DFT results

Within HSE, the (001) surface of Mo2VO6 (P42/mnm) (4.2 Å film) is found to have an E_vac − E_VBM of 5.90 eV.
Within EAM (force field), a (10-10) slab of Ni3PtCo3 (P63/m) (11.5 Å film) is found to have a specific surface energy of 2.24 J/m^2.
Within r2SCAN+SOC, Zr substituting for Ti in CaTiSb2 (R-3m) (1 in 7) is found to have a mean density of states in a window of roughly ±0.4 eV centred on E_F of 0.400 states/eV per atom.
The (10-10) surface of Ca3STe2 (P63/mmc) (11.0 Å film) was studied in PBEsol+D3(BJ) (remark: doubtful: the cells may differ in a second way, such as a distortion that only some of them made, so their differences needn't come from the stated change), where its E_vac − E_VBM equals 3.79 eV.
Neutral antisite niobium on the iron sublattice (NbFe) in Sr2FeNbO6 (strontium iron niobate) (P21/c) (40-atom cell) was studied in r²SCAN (remark: not the ground state), where its cell spin magnetic moment equals 13 μ_B and its maximum site-projected spin moment equals 3.844 μ_B.
Within HSE, cadmium substituting for zinc (CdZn) in ZnPtBa (P63/mmc) (1 in 12) is found to have a substitutional energy of 0.27 eV.
Ti substituting for Hf in AlB2-type HfB2 (P6/mmm) (1 in 8) was studied in GGA-PBEsol, where its mean density of states in a window of roughly ±0.4 eV centred on E_F equals 0.110 states/eV per atom.
Within HSE, a (110) slab of Cu2NiIr (P4mm) (9.2 Å film) is found to have a calculated energy band gap of 0.00 eV.
A (100) slab of Co8Rh (I4/mmm) (14.9 Å film) was studied in GGA-PBEsol, where its specific surface energy equals 2.80 J/m^2.
Within r²SCAN, hafnium substituting for scandium (HfSc) (next to 3 N) in Sc8CN3 (R-3m) (1 in 16) is found to have a mean density of states in a window of roughly ±0.4 eV centred on E_F of 0.593 states/eV per atom.
Within PBEsol+D3, the (010) surface of Ag2ZnIn2S5 (Cm) (7.9 Å film) is found to have an E_vac − E_VBM of 5.58 eV.
The (100) surface of Na3Tl2Br5 (C2/m) (18.9 Å film) was studied in DFT-LDA, where its E_vac − E_VBM equals 6.34 eV.
A (001) slab of Ni13V2 (P-1) (12.3 Å film) was studied in HISS (remark: doubtful: it includes the strain energy of another functional's geometry), where its specific surface energy equals 2.42 J/m^2.
Within GGA-PBEsol, Ga3IrSc3 (C2/m) is found to have a mean density of states in a window of roughly ±0.4 eV centred on E_F of 0.707 states/eV per atom.
Within WC, a neutral vacant antimony site (VSb) in Au3Sb2 (P21/c) (30-atom cell) is found to have a mean density of states in a window of roughly ±0.4 eV centred on E_F of 0.386 states/eV per atom.
A (001) slab of Ti2Hf2N3 (C2/m) (15.2 Å film) was studied in SevenNet-0 (machine-learned potential), where its specific surface energy equals 1.52 J/m^2.
A (010) slab of Al2InP3 (Cc) (11.9 Å film) was studied in N12, where its electron affinity equals 3.85 eV.
In5AlGa4P4Sb6 (Cm) was studied in r²SCAN, where its mean atomic volume equals 28.2 Å³ per atom.
Within EV93, NiCa4O6 (R-3c) is found to have a calculated largest eigenvalue gap in the neighborhood of the Fermi level of 1.471 eV and a calculated electronic gap between occupied and empty levels of 1.471 eV.
A neutral vacant gallium site (VGa) (4-fold site) in Al4Ga3ZnCa2 (P-4m2) (30-atom cell) was studied in HSE, where its mean density of states in a window of roughly ±0.4 eV centred on E_F equals 0.257 states/eV per atom.
GaIn4AsSb4 (R3m) was studied in r²SCAN, where its length of lattice vector a equals 4.515 Å, its lattice constant c equals 55.39 Å, its ρ equals 5.558 g/cm^3, its avg. NN distance r_NN equals 2.726 Å and its shortest nearest-neighbor distance equals 2.648 Å.
Cl substituting for O in Zr3O (R-3c) (1 in 8) was studied in MACE-MPA-0 (machine-learned potential), where its substitutional energy equals 4.60 eV.
Within GGA-PBEsol, a neutral Ga-on-Al antisite (next to 3 N and 1 P) in Ga5Al3N4P4 (R3m) (48-atom cell) is found to have a calculated electronic gap between occupied and empty levels of 0.000 eV.
Sr3AsSb (Pmmn) was studied in mBEEF (remark: doubtful: it includes the strain energy of another functional's geometry), where its formation enthalpy equals -1.20 eV per atom.
An atomically thin sheet of ZnPbTe2 (P3m1) (2 layers) was studied in HSE06+D3, where its calculated energy band gap equals 1.45 eV.
Within GGA-PBEsol, a (100) slab of IrSi (iridium monosilicide) (P21/c) (12.6 Å film) is found to have a specific surface energy of 1.87 J/m^2.
Within HSE06+D3(BJ), BiScSe3 (R3m) is found to have a calculated largest eigenvalue gap in the neighborhood of the Fermi level of 1.464 eV and a calculated electronic gap between occupied and empty levels of 1.464 eV.
Within GGA-PBEsol, In2Sc6O (Fm-3m) is found to have a ν_VRH of 0.263, a longitudinal sound velocity v_l (polycrystalline) of 5.439 km s⁻¹, a transverse elastic wave velocity in the polycrystal of 3.085 km s⁻¹ and a θ_D from the mean sound velocity of 379.8 K.
Neutral antisite nickel on the iron sublattice (NiFe) in AlNiCoFe (F-43m) (32-atom cell, from the pure elements) was studied in MACE-MPA-0 (machine-learned potential), where its defect formation enthalpy ΔH_f equals 0.02 eV.
Indium substituting for germanium (InGe) (site 3 of 3) in ZnPt3Sr2Ge4 (C222) (1 in 12) was studied in GGA-PBEsol, where its mean density of states in a window of roughly ±0.4 eV centred on E_F equals 0.416 states/eV per atom.
HgBe2CdTe4 (I-42m) was studied in HSE, where its mean atomic volume equals 28.3 Å³ per atom.
Copper substituting for rhodium (CuRh) in Rh2Ir9Fe (P4/mmm) (1 in 8) was studied in GGA-PBEsol, where its mean density of states in a window of roughly ±0.4 eV centred on E_F equals 1.105 states/eV per atom, its spin polarisation near the Fermi level equals 6.97 % and its maximum site-projected spin moment equals 2.118 μ_B.